HSE06 run on Al2Ca3Si2 [Immm, No. 71] finished: calculated energy gap = 0.00 eV